Calculations on the Se-adatom defect on free-standing monolayer GeSe in the puckered phase with r²SCAN+rVV10 + spin-orbit coupling (remark: one charge is never the lowest in HSE06 (negative U); an unsure charge correction; such values missed their lab check) yield a trap level Et − Ev (−1/−2) of 1.44 eV, a trap depth Ec − Et (−1/−2) of 0.12 eV and a Fermi-level position of the -1/-2 charge-state transition, with the vacuum level as zero of -3.53 eV.

Calculations on carbon atom replacing oxygen in a free-standing BiOCl monolayer with r²SCAN+rVV10 + spin-orbit coupling (remark: one charge is never the lowest in HSE06 (negative U); such values missed their lab check) yield a trap level Et − Ev (+2/+1) of 2.06 eV, a trap depth Ec − Et (+2/+1) of 0.79 eV, a Fermi-level position of the +2/+1 charge-state transition, with the vacuum level as zero of -5.68 eV, a trap level Et − Ev (+1/0) of 1.63 eV, a trap depth Ec − Et (+1/0) of 1.21 eV and a Fermi-level position of the +1/0 charge-state transition, with the vacuum level as zero of -6.10 eV.

With G0W0@r²SCAN + r²SCAN+rVV10 relaxation energies, we obtain for Sn on As's site in alpha-As2Te3 (C2/m) (on the 4i site with 6 Te neighbours at a mean 2.87 Å) (remark: spin-orbit coupling matters here, and is left out; a charge may not be stable; not converged with the cell's size; not checked against measurements) a trap level Et − Ev (+1/0) of 0.40 eV and a trap level Et − Ev (0/−1) of 0.42 eV.

Calculations on a mercury-on-silicon substitution (Hg(Si)) in α-quartz silica (μ_tot(q = 0) = 0 μB, μ_tot(q = -1) = 1 μB, q = 0 in a metastable atomic configuration) with r2SCAN meta-GGA (remark: this method missed its lab check) yield a trap level Et − Ev (0/−1) of 1.59 eV and a trap depth Ec − Et (0/−1) of 5.02 eV.

Calculations on interstitially incorporated Y in amorphous SiO2 (averaged over the lowest-energy site in each cell) with r2SCAN meta-GGA (remark: not checked against measurements; a learned potential made the glass; charge or spin leaves the guest in some cells) yield a trap level Et − Ev (+3/+2) of 2.18 eV and a trap level Et − Ev (+2/+1) of 2.19 eV.

With r²SCAN with HSE06 band edges, we obtain for an iridium-on-yttrium substitution (Ir(Y)) in cubic yttrium oxide (8a site, CN = 6 (O), d_avg = 2.28 Å) (remark: spin-orbit coupling matters here, and is left out; less sure for a partly filled d or f shell; a charge may not be stable; the host's gap may be too narrow) a trap level Et − Ev (0/−1) of 4.50 eV, a trap depth Ec − Et (0/−1) of 1.16 eV, a trap level Et − Ev (−1/−2) of 4.58 eV and a trap depth Ec − Et (−1/−2) of 1.07 eV.

With PBEsol on r²SCAN geometries, we obtain for an interstitial Cu atom in fluorinated silicate glass (SiOF) containing 7% F (averaged over the lowest-energy site in each cell) (remark: not checked against measurements; the glass is a bond-switching model; inside a band) a trap level Et − Ev (+2/+1) of -0.25 eV.

Calculations on a platinum-on-hafnium substitution (Pt(Hf)) in HZO (HfZrO4) (Pc, monoclinic) (μ_tot(q = -1) = 1 μB, μ_tot(q = -2) = 0 μB, q = -1 in a metastable atomic configuration) with HISS (remark: this method missed its lab check) yield a trap level Et − Ev (−1/−2) of 2.63 eV and a trap depth Ec − Et (−1/−2) of 3.86 eV.

Calculations on Al on Si's site in β-Si3N4 (P63/m) (net spin 1 μB at charge 0 and 0 μB at charge -1) with HISS (remark: this method missed its lab check) yield a trap level Et − Ev (0/−1) of 1.02 eV and a trap depth Ec − Et (0/−1) of 5.61 eV.

With DD-RSH-CAM + a hydrogenic model with r²SCAN's band mass, we obtain for a tantalum-on-gallium substitution (Ta(Ga)) in indium gallium zinc oxide (ZnInGaO4) (R3m, rhombohedral) (remark: spin-orbit coupling matters here, and is left out; less sure for a partly filled d or f shell; the host's gap may be too wide) a trap level Et − Ev (+2/+1) of 4.36 eV, a trap depth Ec − Et (+2/+1) of 0.11 eV, a trap level Et − Ev (+1/0) of 4.44 eV and a trap depth Ec − Et (+1/0) of 0.03 eV.

With r²SCAN with HSE06 band edges, we obtain for interstitial F in WO3 (P21/c) (remark: a lower state may be missing; a charge may not be stable; the host's gap is unsure; the carriers probably lie mostly on the host's atoms) a trap level Et − Ev (+2/+1) of 1.61 eV and a trap depth Ec − Et (+2/+1) of 1.50 eV.

With HSE06 hybrid DFT, we obtain for substrate-free 1L 1T-SnS2 containing an intralayer Ni interstitial (remark: the same atoms are lower as another defect; a charge between them is left out, and may be lower; such values missed their lab check) a trap level Et − Ev (+2/0) of 0.92 eV, a trap depth Ec − Et (+2/0) of 1.60 eV and a Fermi-level position of the +2/0 charge-state transition, with the vacuum level as zero of -6.52 eV.

With DD-r²SCAN, we obtain for As on Ge's site next to a vacancy of O in rutile GeO2 (P42/mnm) (in its lowest form at each charge) (remark: the pair may not be bound; its two charges lie on unlike sites or axes; not checked against measurements) a trap level Et − Ev (+3/+1) of 2.16 eV, a ∂(ε(+3/+1) − E_VBM)/∂P of -4 meV/GPa and a pressure coefficient of EC − ε(+3/+1) of 56 meV/GPa.

Calculations on molybdenum on a lattice site (Mo(C)) in carbon (C) (Fd-3m, cubic) (total magnetization (μB): 0 for q = +2, 1 for q = +1) with r2SCAN meta-GGA (remark: one charge would lose its carrier to a band; this method missed its lab check) yield a trap level Et − Ev (+2/+1) of -0.30 eV and a trap depth Ec − Et (+2/+1) of 4.66 eV.

With HSE06 hybrid DFT, we obtain for carbon at an interstitial site (C(i)) in baddeleyite-type hafnium oxide (μ_tot(q = +3) = 1 μB, μ_tot(q = +2) = 0 μB, q = +2 in a metastable atomic configuration) (remark: one charge is never the lowest (negative U)) a trap level Et − Ev (+3/+2) of 2.38 eV and a trap depth Ec − Et (+3/+2) of 3.34 eV.

Calculations on a tungsten-on-aluminum substitution (W(Al)) in rhombohedral aluminum fluoride with DD-RSH-CAM (remark: spin-orbit coupling matters here, and is left out; less sure for a partly filled d or f shell; the host's gap may be too wide) yield a trap level Et − Ev (+2/+1) of 5.79 eV, a trap depth Ec − Et (+2/+1) of 9.73 eV, a trap level Et − Ev (+1/0) of 8.39 eV, a trap depth Ec − Et (+1/0) of 7.12 eV, a trap level Et − Ev (0/−2) of 13.53 eV and a trap depth Ec − Et (0/−2) of 1.98 eV.

With r²SCAN+rVV10 + spin-orbit coupling, we obtain for W-site Se in free-standing 2H-WSe2 single layer (remark: such values missed their lab check) a trap level Et − Ev (+1/0) of -0.15 eV, a trap depth Ec − Et (+1/0) of 1.56 eV, a Fermi-level position of the +1/0 charge-state transition, with the vacuum level as zero of -5.24 eV, a trap level Et − Ev (0/−1) of 0.93 eV, a trap depth Ec − Et (0/−1) of 0.48 eV and a Fermi-level position of the 0/-1 charge-state transition, with the vacuum level as zero of -4.16 eV.

Calculations on a cadmium-on-germanium substitution (Cd(Ge)) in GeSi3 (P-4m2, tetragonal) (chemically ordered alloy) with HSE06 hybrid DFT (remark: may be too deep; this method missed its lab check) yield a trap level Et − Ev (0/−1) of 0.39 eV and a trap depth Ec − Et (0/−1) of 0.54 eV.

Calculations on a germanium-on-antimony substitution (Ge(Sb)) in antimonselite (antimony selenide) (Wyckoff position 4c, coordinated by 6 Se at an average distance of 2.95 Å) with r²SCAN+rVV10 with HSE06 band edges (remark: this method missed its lab check) yield a trap level Et − Ev (+3/−1) of 0.43 eV and a trap depth Ec − Et (+3/−1) of 0.99 eV.

With HSE06 hybrid DFT, we obtain for a carbon-on-bismuth substitution (C(Bi)) in rhombohedral bismuth telluride (remark: spin-orbit coupling matters here, and is left out; this method missed its lab check) a trap level Et − Ev (+1/0) of 0.03 eV, a trap depth Ec − Et (+1/0) of 0.81 eV, a trap level Et − Ev (0/−1) of 0.72 eV and a trap depth Ec − Et (0/−1) of 0.12 eV.

With r²SCAN+rVV10 + spin-orbit coupling, we obtain for C_S point defect in suspended monolayer 1T-HfS2 (remark: one charge is never the lowest in HSE06 (negative U); such values missed their lab check) a trap level Et − Ev (−1/−2) of 0.92 eV, a trap depth Ec − Et (−1/−2) of 0.64 eV and a Fermi-level position of the -1/-2 charge-state transition, with the vacuum level as zero of -5.72 eV.

Calculations on an arsenic-on-oxygen substitution (As(O)) in β-gallium oxide (4i Wyckoff site, 3 Ga neighbours, mean distance 1.87 Å) with r²SCAN with HSE06 band edges + a polaron self-interaction correction (remark: the host's gap may be too narrow; this method missed its lab check) yield a trap level Et − Ev (+1/0) of 3.17 eV and a trap depth Ec − Et (+1/0) of 1.03 eV.

Calculations on the germanium–vacancy pair (V(Si)–Ge(Si)) in silicon (Si) (most favourable atomic arrangement for each defect charge) with HSE06 hybrid DFT (remark: the spin is unsure) yield a trap level Et − Ev (0/−1) of 0.83 eV, a ∂(ε(0/-1) − E_VBM)/∂P of 12 meV/GPa and a pressure coefficient of EC − ε(0/-1) of -29 meV/GPa.

With DD-RSH-CAM, we obtain for a magnesium-on-hafnium substitution (Mg(Hf)) in zircon-type hafnium silicate a trap level Et − Ev (0/−2) of 2.28 eV and a trap depth Ec − Et (0/−2) of 6.59 eV.